DFT (PBEsol) gives the band of the bend of CH bonded to two C and Co (mixed with the C-C stretch of CH bonded to two C and Co; the 3rd highest in wavenumber of 6 such; 2 modes per cell) at the reacting site after the step CoCp(CO)2 → Co(C5H5)(CO)* + CO* on Ru(0001) (clean) (slab model with a cell area of 1.0 nm²) (remark: not checked against measurements; the product may have lower forms) a surface-normal component of the infrared intensity per cell of 0.6 km/mol.

ωB97M-V//r2SCAN+rVV10 gives the reaction Cu* + DME(g) → Cu(DME)* (DME = 1,2-dimethoxyethane) at a top Cu atom (originally bonded to 3 Cl) on CuCl(110) (1.60 nm² cell) (remark: not checked against measurements; the whole slab distorted, so it may not be the real surface) a reaction energy of the ligand's uptake of -0.96 eV.